Relaxed structures from a DFT study of interstitial H near the interface of Al2O3 on Al0.25Ga0.75N(0001)

They can include metastable forms and reference structures, such as a clean host or a free molecule. Learned potentials proposed many of the starting structures, and made any amorphous part.

A periodic cell (Al142Ga112H9N150O158, charge -1), relaxed in HSE06:
571
Lattice="11.037 11.47 0 -11.92 11.47 0 -0.3357 -0.4538 23.5157" pbc="T T T"
N -8.386 12.369 0.03
N 3.051 12.356 0.021
N 5.135 14.646 0.05
N 2.513 4.003 0.119
N -0.535 4.8 0.121
N -3.637 5.486 0.074
N 0.787 10.101 0.074
N -3.118 13.895 0.084
N 2.088 15.469 0.127
N -0.959 16.278 0.126
N -4.083 16.949 0.073
N 0.368 21.566 0.071
N 0.368 1.685 0.212
N 4.704 6.31 0.206
N -4.558 8.564 0.19
N 6.917 8.594 0.193
N -5.419 11.501 0.206
N -0.067 13.149 0.211
N 8.285 13.866 0.16
N 4.264 17.754 0.215
N 1.726 7.088 0.29
N -1.449 7.856 0.335
N -7.552 9.304 0.262
N 3.938 9.338 0.26
N 9.117 10.923 0.334
N 6.094 11.633 0.327
N 1.288 18.549 0.292
N -1.879 19.315 0.333
N -2.408 10.961 0.354
Ga 4.309 4.476 0.744
Al 4.731 12.926 0.733
Al -6.592 12.953 0.735
Ga -9.705 13.643 0.726
Ga 1.744 13.647 0.732
Ga -1.429 14.477 0.739
Ga -4.588 15.106 0.69
Ga 6.908 15.184 0.692
Ga -0.995 3.006 0.755
Ga 1.216 5.256 0.807
Ga -1.913 6.008 0.811
Ga -4.94 6.753 0.786
Ga -8.892 10.644 0.764
Ga 2.552 10.629 0.765
Ga -0.561 11.35 0.817
Ga 3.877 15.93 0.774
Ga 0.78 16.727 0.817
Ga -2.363 17.462 0.812
Ga -5.378 18.22 0.78
Ga -0.957 22.813 0.812
Al 3.48 7.581 0.852
Ga 0.344 8.361 0.857
Ga -2.828 9.124 0.902
Ga 8.664 9.092 0.901
Al -5.826 9.798 0.856
Al 5.66 9.834 0.866
Al 7.843 12.187 0.887
Al -3.776 12.285 0.883
Al 3.035 19.035 0.857
Ga -0.086 19.828 0.858
H -5.017 13.42 1.383
N -0.97 2.971 2.71
N 4.315 4.486 2.715
N -4.962 6.793 2.744
N 6.517 6.809 2.74
N 3.393 7.561 2.74
N -5.827 9.884 2.749
N -8.939 10.663 2.729
N 2.546 10.669 2.727
N -6.793 12.845 2.721
N 4.724 12.864 2.679
N -9.779 13.639 2.707
N 1.708 13.639 2.709
N -1.411 14.44 2.704
N -4.518 15.24 2.724
N 6.95 15.194 2.694
N 3.868 15.958 2.735
N 2.95 19.025 2.746
N 1.235 5.302 2.763
N -1.872 6.011 2.768
N 0.388 8.307 2.8
N -2.76 9.084 2.822
N 8.719 9.093 2.821
N 5.653 9.894 2.753
N -0.533 11.369 2.761
N 10.942 11.371 2.757
N -3.67 12.127 2.795
N 7.795 12.153 2.766
N 0.794 16.771 2.769
N -2.309 17.492 2.77
N -0.053 19.777 2.801
Ga 2.552 3.972 3.338
Ga 4.751 6.276 3.345
Ga -7.617 9.368 3.348
Ga 3.862 9.366 3.349
Al -5.426 11.658 3.341
Al 6.056 11.654 3.34
Al -8.497 12.396 3.348
Al 2.995 12.401 3.34
Ga -3.205 13.941 3.342
Ga -6.276 14.649 3.311
Ga 5.191 14.663 3.322
Ga 2.101 15.444 3.349
Ga 0.36 1.7 3.354
Ga -0.532 4.747 3.38
Ga -3.652 5.502 3.36
Al 1.677 7.044 3.375
Ga -1.418 7.806 3.381
Ga -4.532 8.58 3.405
Ga 6.946 8.581 3.405
Ga 0.802 10.117 3.399
Ga -2.322 10.887 3.394
Ga 9.16 10.89 3.394
Ga -0.089 13.168 3.353
Ga 8.289 13.946 3.354
Ga -0.982 16.213 3.379
Ga -4.09 16.989 3.37
Ga 4.306 17.752 3.356
Al 1.234 18.513 3.381
Ga -1.855 19.278 3.383
Ga 0.362 21.584 3.399
N 6.077 11.65 5.243
N 0.306 1.722 5.316
N -2.699 2.476 5.317
N 2.542 3.976 5.298
N -0.554 4.705 5.343
N -3.67 5.542 5.316
N -6.688 6.312 5.316
N 4.792 6.313 5.31
N 1.662 7.035 5.277
N -1.446 7.835 5.337
N -7.645 9.385 5.304
N 3.837 9.387 5.302
N -10.659 10.125 5.349
N 0.824 10.125 5.348
N 9.169 10.839 5.35
N -5.405 11.643 5.251
N -8.531 12.364 5.272
N 2.96 12.366 5.26
N -0.132 13.191 5.316
N -3.14 13.946 5.317
N -6.28 14.684 5.284
N 5.2 14.683 5.283
N 2.099 15.445 5.304
N -0.997 16.176 5.345
N -4.11 17.024 5.329
N 1.219 18.504 5.282
N -1.888 19.31 5.338
N -4.494 8.559 5.361
N 6.985 8.565 5.36
N -2.304 10.832 5.358
Ga 2.091 2.193 5.946
Al -0.977 2.957 5.946
Ga -4.067 3.732 5.917
Ga 4.319 4.504 5.887
Ga 1.222 5.252 5.946
Ga -1.876 6.025 5.92
Al -4.951 6.805 5.909
Al 6.526 6.808 5.912
Ga -8.053 7.582 5.915
Ga 3.428 7.579 5.912
Ga 0.344 8.326 5.934
Al -2.746 9.084 5.931
Al 8.732 9.085 5.931
Ga -5.851 9.867 5.914
Ga 5.629 9.869 5.912
Al -8.933 10.63 5.928
Al 2.548 10.63 5.924
Ga -3.637 12.148 5.916
Ga 7.842 12.15 5.924
Ga -6.751 12.898 5.893
Ga 4.731 12.899 5.9
Ga 1.649 13.661 5.944
Al -1.422 14.426 5.944
Ga -4.508 15.204 5.909
Ga 3.875 15.975 5.891
Ga 0.776 16.721 5.949
Ga -2.317 17.497 5.924
Ga -0.098 19.797 5.938
Ga -0.092 -0.081 5.962
Ga -0.534 11.388 5.961
N 4.268 4.497 7.833
N -4.946 6.806 7.8
N 6.53 6.81 7.803
N -2.727 9.096 7.831
N 8.752 9.1 7.83
N -8.914 10.606 7.831
N 2.566 10.607 7.827
N 3.827 15.965 7.834
N -0.058 -0.05 7.923
N 2.055 2.23 7.928
N -0.981 2.905 7.86
N -4.042 3.7 7.872
N 1.251 5.226 7.927
N -1.861 6.011 7.864
N -8.047 7.622 7.871
N 3.432 7.623 7.869
N 0.348 8.315 7.886
N -5.895 9.875 7.865
N 5.584 9.878 7.862
N -0.499 11.419 7.923
N -3.637 12.175 7.884
N 7.842 12.176 7.885
N -6.763 12.916 7.853
N 4.717 12.916 7.854
N 1.615 13.697 7.925
N -1.422 14.375 7.86
N -4.484 15.172 7.87
N 0.808 16.696 7.929
N -2.302 17.483 7.868
N -0.094 19.786 7.889
Ga -6.721 6.298 8.412
Ga 4.756 6.298 8.414
Ga -4.519 8.618 8.436
Ga 6.96 8.62 8.438
Ga -6.294 14.705 8.435
Ga 5.184 14.705 8.437
Al 0.33 1.69 8.543
Al -2.73 2.45 8.458
Al 2.572 3.971 8.478
Ga -0.571 4.718 8.502
Ga -3.638 5.523 8.465
Ga 1.679 7.053 8.504
Ga -1.421 7.793 8.502
Al -7.623 9.378 8.469
Al 3.856 9.378 8.466
Ga -10.67 10.095 8.537
Ga 0.808 10.095 8.533
Ga -2.286 10.887 8.495
Ga 9.194 10.887 8.498
Ga -5.421 11.664 8.496
Ga 6.058 11.663 8.5
Ga -8.525 12.393 8.508
Ga 2.953 12.392 8.507
Al -0.113 13.16 8.541
Al -3.174 13.919 8.454
Al 2.129 15.44 8.477
Ga -1.015 16.187 8.504
Ga -4.081 16.993 8.464
Ga 1.237 18.523 8.506
Ga -1.863 19.264 8.505
N -2.701 2.472 10.342
N -6.709 6.278 10.334
N 4.77 6.279 10.337
N -3.144 13.942 10.341
N 2.653 3.981 10.391
N -3.667 5.537 10.415
N -4.54 8.699 10.372
N 6.939 8.701 10.373
N -7.624 9.415 10.367
N 3.855 9.415 10.364
N -2.263 10.883 10.445
N 9.216 10.885 10.447
N -6.317 14.742 10.375
N 5.162 14.74 10.375
N 2.211 15.45 10.39
N -4.11 17.008 10.417
N 0.304 1.683 10.496
N -0.602 4.699 10.475
N 1.695 7.029 10.48
N -1.416 7.759 10.451
N -10.627 10.044 10.504
N 0.851 10.043 10.5
N -5.459 11.678 10.463
N 6.02 11.678 10.463
N -8.553 12.363 10.481
N 2.926 12.362 10.479
N -0.139 13.152 10.495
N -1.045 16.169 10.477
N 1.253 18.499 10.481
N -1.858 19.231 10.454
Ga -4.074 3.716 10.914
Ga 1.235 5.2 10.888
Ga -4.517 15.186 10.915
Ga 0.792 16.67 10.888
Al -1.02 2.934 11.04
Al 4.384 4.562 10.988
Ga -4.974 6.867 10.956
Ga 6.505 6.868 10.958
Ga -7.982 7.598 10.968
Ga 3.497 7.598 10.969
Ga -2.73 9.107 10.997
Ga 8.748 9.108 10.999
Al -5.884 9.91 10.985
Al 5.594 9.91 10.986
Ga -6.797 12.985 11.026
Ga 4.681 12.984 11.024
Al -1.465 14.403 11.041
Al 3.942 16.032 10.983
Ga 2.086 2.231 11.067
Ga 0.341 8.255 11.142
Al -8.924 10.603 11.112
Al 2.553 10.601 11.107
Ga -3.638 12.159 11.051
Ga 7.841 12.16 11.053
Ga 1.642 13.701 11.063
Ga -0.101 19.725 11.144
Ga -1.939 6.01 11.169
Ga -11.977 11.287 11.182
Ga -0.501 11.285 11.179
Ga -2.383 17.481 11.171
H -3.598 12.187 12.592
H 7.879 12.19 12.592
O 1.156 4.989 12.718
O -4.87 7.347 12.72
O 6.608 7.354 12.722
O -6.141 9.908 12.727
O 5.332 9.913 12.727
O -4.588 14.836 12.749
O 6.893 14.834 12.747
O 4.296 16.229 12.749
O 0.715 16.461 12.718
O -7.593 7.48 12.769
O 3.885 7.485 12.771
O -2.402 8.956 12.819
O -7.183 13.494 12.846
O 4.296 13.49 12.844
O -7.186 16.23 12.757
O -2.843 20.431 12.821
O -1.073 2.976 12.866
O -8.882 10.79 12.91
O 2.591 10.786 12.904
O -1.517 14.447 12.868
O 1.879 2.429 12.991
O -2.471 6.11 13.004
O 0.24 7.871 13.046
O -0.239 10.723 12.986
O 1.436 13.899 12.986
O -2.914 17.584 13.007
O -0.201 19.344 13.048
O -0.677 22.198 12.989
Al -3.312 7.645 13.555
Al -6.23 14.85 13.633
Al 5.25 14.85 13.625
Al -3.753 19.12 13.557
Al -2.722 2.847 13.744
Al 0.512 3.562 13.668
Al -6.147 8.292 13.691
Al 5.331 8.3 13.693
Al 0.068 15.034 13.664
Al 4.001 6.047 13.796
Al 0.838 6.369 13.784
Al -7.307 10.732 13.835
Al 4.164 10.74 13.834
Al -3.168 14.32 13.752
Al 3.558 17.51 13.793
Al 0.396 17.84 13.785
Al -0.898 9.19 13.944
Al -1.337 20.665 13.946
Al -8.593 13.629 13.989
Al 2.883 13.63 13.981
Al 1.141 11.149 14.185
Al -10.336 11.156 14.192
O -0.364 5.348 14.591
O 2.416 6.17 14.642
O -3.226 12.747 14.621
O 8.253 12.748 14.618
O -0.807 16.822 14.592
O 1.974 17.639 14.642
O -4.503 8.559 14.748
Al -2.143 5.702 14.794
O 6.974 8.565 14.751
O -6.377 11.874 14.818
O 5.111 11.871 14.816
O 3.713 14.994 14.844
Al -2.587 17.176 14.799
O -6.365 6.776 14.907
O 5.111 6.787 14.912
O -7.222 9.302 14.865
O 4.25 9.311 14.866
O -7.759 14.985 14.859
O -2.454 3.952 15.045
O -1.878 7.599 14.984
O -8.821 12.158 15
O 2.669 12.151 14.987
O -2.322 19.074 14.986
O 0.442 0.801 15.064
O 0.751 9.645 15.121
O -1.994 10.194 15.112
O 9.484 10.197 15.111
O 0.006 12.268 15.059
O -5.218 14.379 15.085
O 6.255 14.379 15.081
O -2.895 15.427 15.05
O 0.309 21.119 15.121
Al -1.746 11.916 15.255
Al 9.73 11.919 15.259
O 0.845 3.35 15.4
Al -4.872 12.551 15.437
Al 6.612 12.553 15.435
O 0.408 14.821 15.394
O -3.953 5.848 15.528
O -4.398 17.322 15.535
Al -3.463 9.538 15.836
Al 8.018 9.542 15.837
Al -4.961 7.237 16.003
Al 6.517 7.243 16.009
Al -3.974 4.136 16.18
Al -4.419 15.609 16.191
Al -0.113 4.74 16.327
Al -0.557 16.212 16.326
Al 2.364 6.348 16.414
O -4.205 11.004 16.399
O 7.281 11.009 16.404
Al -7.406 12.224 16.367
Al 4.083 12.222 16.354
Al 1.921 17.819 16.414
Al 0.553 1.928 16.562
Al -7.442 9.026 16.555
Al 4.034 9.032 16.555
Al 0.115 13.4 16.553
Al -7.563 15.321 16.606
Al 3.915 15.328 16.586
O -8.96 8.1 16.718
O 2.52 8.101 16.722
O -1.17 1.29 16.776
O -1.728 5.686 16.81
Al 0.992 9.102 16.77
O -1.601 12.756 16.773
O -2.168 17.165 16.811
Al 0.551 20.58 16.772
O 0.745 6.147 16.852
Al -1.83 7.466 16.908
O 0.304 17.615 16.854
Al -2.27 18.945 16.912
O -3.488 8.166 16.97
O -5.761 12.798 17.036
O 5.721 12.801 17.034
O -3.929 19.644 16.975
O 3.384 13.732 17.134
O -6.164 7.938 17.217
O 5.315 7.955 17.222
O -8.099 13.73 17.163
O -5.984 15.883 17.245
O 5.493 15.881 17.229
O 3.27 5.113 17.283
O -0.67 8.772 17.296
O -7.517 10.653 17.294
O 3.956 10.662 17.298
O 2.83 16.581 17.281
O -1.113 20.255 17.297
O -0.637 14.88 17.546
O -0.206 3.415 17.552
O -2.985 3.703 17.664
O -3.417 15.175 17.664
Al -4.751 11.745 17.928
Al 6.731 11.751 17.929
Al -2.302 13.855 17.947
Al -1.864 2.387 17.954
O -10.428 12.791 17.999
O 1.075 12.793 17.99
O -9.913 9.801 18.359
O 1.559 9.801 18.359
Al -2.398 5.243 18.558
O -3.424 12.571 18.631
O 8.051 12.573 18.649
Al -2.835 16.718 18.557
Al 2.823 13.705 18.812
O -1.757 7.107 18.852
Al -6.414 7.579 18.941
Al 5.061 7.596 18.946
Al -8.629 13.715 18.86
O -2.189 18.595 18.853
Al -1.197 9.217 18.967
Al -1.637 20.682 18.977
O -5.571 10.695 19.087
O 5.903 10.708 19.089
Al -10.39 11.387 19.103
Al 1.08 11.386 19.099
Al -6.028 16.038 19.079
Al 5.446 16.013 19.052
O 2.101 3.601 19.207
Al 2.922 5.226 19.246
O -7.74 8.724 19.249
O -2.797 10.011 19.184
O 8.684 10.02 19.216
Al -7.394 10.562 19.217
Al 4.083 10.572 19.218
O -0.633 10.927 19.175
O 1.664 15.062 19.21
Al 2.483 16.691 19.245
O -1.071 22.394 19.195
Al 0.277 3.366 19.337
O 4.635 5.937 19.29
O 3.732 8.74 19.261
Al -0.168 14.845 19.336
O 4.205 17.384 19.294
O 1.674 6.569 19.357
O -8.519 11.983 19.45
O 1.245 18.035 19.351
O -0.927 2.068 19.482
O -0.839 4.846 19.495
Al 1.933 8.371 19.533
O 2.953 11.996 19.468
O -1.364 13.537 19.477
O -7.138 14.687 19.543
O 4.345 14.66 19.532
O -1.261 16.329 19.47
Al 1.502 19.838 19.527
O -3.953 5.112 19.575
Al -2.077 11.858 19.557
Al 9.408 11.864 19.57
O -4.381 16.613 19.562
Al -0.195 6.576 19.699
Al -4.362 9.591 19.722
Al 7.109 9.609 19.734
Al -0.625 18.05 19.69
O -4.99 8.004 19.806
O 6.484 8.024 19.814
O 0.103 8.431 19.959
O -0.323 19.899 19.953
O -10.329 11.12 21.024
O 1.136 11.129 21.018
O 0.537 3.539 21.216
O 3.041 5.042 21.175
O -7.508 10.516 21.18
O 3.975 10.534 21.192
O -5.186 13.539 21.191
O 6.269 13.475 21.231
O 0.103 15.012 21.217
O 2.601 16.507 21.175
O -9.435 8.579 21.345
O 2.034 8.598 21.349
O -2.644 11.99 21.265
O 8.844 11.997 21.294
O -8.559 13.663 21.375
O 2.958 13.673 21.431
Al 4.778 14.326 21.424
Al -6.695 14.355 21.438
O -2.967 15.274 21.449
O 5.343 16.149 21.427
O -6.124 16.2 21.382
O -2.55 3.764 21.48
Al -3.895 5.04 21.52
O -0.682 6.292 21.459
O -4.234 9.653 21.488
O 7.234 9.678 21.503
Al -4.328 16.524 21.525
O -1.108 17.764 21.453
O -3.466 6.834 21.606
O -6.665 7.553 21.599
O 4.809 7.572 21.599
O -1.471 9.213 21.637
Al 0.456 9.529 21.64
Al -8.735 11.843 21.576
Al 2.733 11.846 21.555
O -3.905 18.325 21.61
O -1.896 20.668 21.628
Al 0.037 20.991 21.637
Al -0.895 4.469 21.72
Al -3.566 13.537 21.742
Al -1.323 15.949 21.735
Al 2.231 3.554 21.751
Al -4.86 7.983 21.762
Al 6.616 7.995 21.764
Al 7.886 13.508 21.781
Al 1.794 15.027 21.759
Al 4.46 5.824 21.857
Al -7.818 8.916 21.915
Al 3.657 8.929 21.91
Al 4.019 17.28 21.864
Al -1.864 7.471 22.024
Al 8.748 10.394 22.031
Al -2.294 18.932 22.023
Al -2.757 10.416 22.056
H 0.027 1.208 22.709
H -5.745 10.962 22.706
H -0.415 12.668 22.708
H 1.362 6.658 22.787
H 5.788 11.159 22.819
H 0.923 18.12 22.789
N -6.73 14.261 23.448
